Simulation summary

Compound	Space group	measured	Theory	Remark	Highest vibrational frequency at Γ including longitudinal-transverse optical splitting [cm-1]
zincochromite (zinc chromite)	-	-	LDA	-	692
tungsten telluride	Pmn2₁, no. 31	-	rVV10	the same as without the splitting, since it is a metal in rVV10	222
wurtzite gallium(III) nitride	-	zone-centre LO phonon = 746 cm⁻¹ (wurtzite, single crystal, E1)	PBE0	-	755
Ruddlesden-Popper Sr2TiO4	I4/mmm	-	PBEsol, harmonic, on the crystal relaxed again in that	-	724